Q: What does a collision-limit estimate on ωB97M-V//PBE0-D3(BJ) give for the gas-phase reaction Fe(CO)4(CNMe) → Fe(CO)3(CNMe) + CO (CNMe: methyl isocyanide) (remark: not checked against measurements; unsure, as CCSD(T) disagrees; a ground state's spin is unsure)?
A: The upper-bound log10 k(p→∞) at 200 °C, with k in s⁻¹ is 5.9, the upper-bound log10 k(p→∞) at 300 °C, with k in s⁻¹ is 8.4 and the upper-bound log10 k(p→∞) at 400 °C, with k in s⁻¹ is 10.2.

Q: What does r2SCAN+rVV10 give for wurtzite AlN with Sc on 16.7% of the cation sites, with the dopants confined to every second basal plane (stress-free, Al40Sc8N48 cell)?
A: The mean in-plane Born effective charge of Al (plane normal to c) is 2.58 e, the average Born effective charge of Al along the c axis is 2.71 e, the mean in-plane Born effective charge of Sc (plane normal to c) is 3.01 e, the average Born effective charge of Sc along the c axis is 3.12 e, the mean in-plane Born effective charge of N (plane normal to c) is -2.65 e and the average Born effective charge of N along the c axis is -2.78 e.

Task: estimate the r2SCAN-D4//ωB97X-D3(BJ) result for the gas-phase ion-pair formation e⁻ + Ni(CO)3(py) → Ni(CO)2(py)⁻ + CO⁺ + e⁻ (py: pyridine) (remark: not checked against measurements).
Answer: 0 K thermochemical threshold energy 14.20 eV

Q: What does B3LYP-D4/C-PCM give for the fourth intermediate in the aqueous cleavage of the Si-N bond of Si(CH3)(NH2)2-NHSiH3 (a cluster model of SiCN) by H3PO4 (3 further explicit waters, etchant at 1 mol/L, associative path; at this point: adduct)?
A: The length of the Si–N bond to the leaving group is 2.027 Å, the length of the new Si-O bond is 1.678 Å and the ∠(new ligand–central atom–leaving group) is 85 °.

Task: estimate the r2SCAN meta-GGA result for an O vacancy next to a substitutional N impurity at the O site in monoclinic gallium(III) oxide (charge -1, on the O site with 3 Ga at 1.84 to 1.94 Å and the O site with 4 Ga at 1.87 to 2.07 Å, atom: N with 4 Ga at 1.86 to 1.98 Å, part of the defect).
Answer: ground-state Bader charge of N -1.57 e

Q: What does ωB97X-D3(BJ) give for gaseous SiMe2(nPr) (name: dimethyl(propyl)silicon)?
A: The Hirshfeld charge on Si is 0.26 e, the net charge on each methyl ligand from Hirshfeld population analysis is -0.09 e, the Hirshfeld charge on the propyl ligand is -0.08 e, the Hirshfeld spin on Si is 0.73, the Hirshfeld spin population per CH3 ligand is 0.08 and the Hirshfeld spin population on the propyl ligand is 0.10.

Task: estimate the r2SCAN meta-GGA result for a native Al interstitial in tetragonal niobium trialuminide (I4/mmm, no. 139) (D022 structure) (remark: not checked against measurements).
Answer: activation volume of migration in the basal plane 3.2 Å^3, effective attempt frequency from the Vineyard formula, within the basal plane 3.4 THz and absolute value of the imaginary vibrational frequency at the transition state for diffusion within the basal plane 3.8 THz

Task: estimate the r2SCAN on HSE06 geometries result for an O vacancy next to an O vacancy in monoclinic hafnia (P21/c, no. 14) (charge +1, spin 1/2, on the O site with 4 Hf at a mean 2.20 Å and the O site with 3 Hf at a mean 2.08 Å, about C1 symmetry, nucleus: Hf with 6 O at 2.03 to 2.22 Å, with the most spin).
Answer: N↑ − N↓ in the atom's Voronoi cell 0.228 electrons

Q: What does harmonic transition-state theory on RPBE//rev-vdW-DF2 give for the reaction Ni(CH2CHCH2)2* + H* → Ni(CH2CHCH2)* + CH3CHCH2* on Si-terminated NiSi2(111) (remark: the saddle is only one stage's, and another may be higher; DFT didn't follow the whole path)?
A: The lg(kf/s⁻¹) at 200 °C, site-normalised, unit coverages is 7.4, the lg(kf/s⁻¹) at 300 °C, site-normalised, unit coverages is 8.5, the lg(kf/s⁻¹) at 400 °C, site-normalised, unit coverages is 9.3 and the log10 of the reverse rate coefficient in s⁻¹ per surface site at 300 °C, for unit coverages of the reacting species is 2.2.

Q: What does rev-vdW-DF2 give for the reaction HCO* → CH* + O* on Al-terminated γ-TiAl(110) (remark: this method missed its lab check)?
A: The activation energy (Ea) relative to the adsorbed reactant state is 0.26 eV.

Q: What does harmonic transition-state theory on optB88-vdW//rev-vdW-DF2 give for CH3NH2(ads) → CH3(ads) + NH2(ads) on TiSi(210) (Si termination, cell axes b < c < a) (remark: the same calculation in rev-vdW-DF2 missed its lab check on barriers)?
A: The lg(k_fwd/s⁻¹) at 200 °C is -8.7, the lg(k_fwd/s⁻¹) at 300 °C is -5.0, the lg(k_fwd/s⁻¹) at 400 °C is -2.4, the log10 of the reverse rate coefficient in s⁻¹ per surface site at 300 °C, for unit coverages of the reacting species is -4.5 and the log10 of the reaction probability per gas-surface collision at 300 °C is -9.8.

Q: What does RPBE on r2SCAN geometries give for a substitutional Si impurity at the Al site in hexagonal Ti2AlN (P63/mmc, no. 194) (remark: not checked against measurements)?
A: The solution energy of Si relative to bulk Si and bulk Al is -0.10 eV.

Task: estimate the rev-vdW-DF2//r2SCAN+rVV10 result for EtSH adsorbed on bare amorphous InGaZnO4 (coverage 0.86 per nm², reacted: split into C2H5S (on Zn) and H (on O), 1 S-H bond opened) (remark: not checked against measurements; one small patch, and a learned potential made the glass; other products may be lower).
Answer: reactive adsorption energy from the gas (negative if exothermic) -1.99 eV

Task: estimate the PBEsol on r2SCAN+rVV10 geometries result for a freestanding ZrO2 membrane with (-111) faces and 6 cation layers, derived from the monoclinic P21/c polymorph (bare, doped with 2 La for Zr and 1 O vacancy per 44 Å² cell, dopants in the outermost cation layer) (remark: the same calculation in r2SCAN+rVV10 missed its lab check).
Answer: E_seg vs. slab center (negative favors segregation) -1.345 eV per La

Task: estimate the r2SCAN meta-GGA result for vanadium (V, which isn't a vacancy) on La's site in hexagonal La2O3 (P-3m1) (in its lowest form at each charge) (remark: not checked against measurements).
Answer: lowest eigenvalue of the elastic dipole tensor in charge state +2, with the Fermi level at the VBM (positive for lattice expansion) -5.6 eV, intermediate principal component of the defect elastic dipole in charge state +2, Fermi energy at the valence-band maximum, positive for a defect that expands the host -5.6 eV and maximum eigenvalue of the elastic dipole tensor Pij for q = +2 and EF = E_VBM (positive = expansive) 9.0 eV

Task: estimate the r2SCAN meta-GGA result for a substitutional Pt impurity at the Ti site in tetragonal dititanium nitride (P42/mnm, no. 136) (rich limits set by the pure elements or spontaneous vacancies, ignoring other compounds) (remark: not checked against measurements).
Answer: Pt impurity formation energy in the Ti-rich limit, referenced to bulk Pt 2.84 eV and Pt impurity formation energy in the N-rich limit, referenced to bulk Pt 0.64 eV

Q: What does RPBE//rev-vdW-DF2 give for the dissociation of adsorbed NH3 into adsorbed NH2 and H on CH2CHCH2-precovered Rh(111) (3.0 CH2CHCH2 per nm²) (1.01 nm² cell) (remark: not checked against measurements)?
A: The ΔEr (each adsorbed species calculated separately) is 0.23 eV.

Q: What does r2SCAN+rVV10//rev-vdW-DF2 give for Al(CH3)2Cl* dissociation to Al(CH3)2* and Cl* on the Al/Ni-terminated NiAl(110) surface at a preadsorbed Al coverage of 12.8 nm⁻² (0.94 nm² cell) (remark: the same calculation in rev-vdW-DF2 missed its lab check on clean surfaces' barriers; further bonds break past the saddle)?
A: The activation energy (Ea) relative to the adsorbed reactant state is 0.36 eV, the Ea,app (from the gas-phase reactant) is -0.89 eV and the change in transition-state energy from the clean surface, with both energies relative to the gas is 0.27 eV.

Task: estimate the HSE06 hybrid DFT result for the Ge interstitial in cubic yttria (in the lowest form on its migration path) (remark: a rival form or path lies close; not checked against measurements).
Answer: relaxation volume in charge state 0 18.3 Å^3

Q: What does scalar-relativistic r2SCAN give for a free pair of neutral titanium and hafnium atoms (lowest electronic state found, positive if the Hf end is positive)?
A: The permanent dipole moment (PDM) at R = 0.3 Å is -1.85 D, the permanent dipole moment (PDM) at R = 0.35 Å is 0.78 D, the permanent dipole moment (PDM) at R = 0.4 Å is 1.14 D, the permanent dipole moment (PDM) at R = 0.45 Å is 0.81 D, the permanent dipole moment (PDM) at R = 0.5 Å is 0.60 D and the permanent dipole moment (PDM) at R = 0.6 Å is 0.40 D.

Q: What does HSE06 on r2SCAN geometries give for an In atom (bonded to 6 O; 3.77 Å from the defect) at an O vacancy holding one H (charge +1; as H on metal; the missing O was bonded to 4 In; nearest metals In at 2.0 Å, In at 2.5 Å, In at 2.6 Å, In at 3.0 Å and In at 3.7 Å) in In2O3 (amorphous) (remark: such values missed their lab check, which had only other elements; a learned potential made the glass)?
A: The indium-115 quadrupolar coupling C_Q is 188 MHz.

Q: What does r2SCAN+rVV10 give for W_3 on single-layer MoTe2 (unreacted with the surface) (remark: this method missed its lab check; the flat form isn't level)?
A: The energy of the heaped or upright form less the flat-lying form is 0.22 eV.

Q: What does transition-state theory on ωB97M-V//r2SCAN+rVV10 give for the reaction [C2H3O2]* + MoO2Cl2 → Cl* + [C2H3O2]MoO2Cl at a full inhibitor layer of acetic acid (bound by AcOH + OH* → C2H3O2* + H2O; 3.4 per nm²) on a-SiO2 slab with 4.1 surface OH per nm² (1.45 nm² cell, gas at 10 Pa) (remark: not checked against measurements; a higher saddle may lie on the way; an unconfirmed saddle; one patch of a glass that a learned potential made; the slab has a lower form; with estimated vibrations)?
A: The log10 of the rate constant from the adsorbed state in s⁻¹ at 400 °C is 1.5.

Task: estimate the RPBE//rev-vdW-DF2 result for C–H bond cleavage in adsorbed cyclopentadienyl to give cyclo[CCHCHCHCH]* + H* on Hf/N-terminated HfN(100) (remark: the program warned about an electronic state).
Answer: activation energy (Ea) relative to the adsorbed reactant state 1.57 eV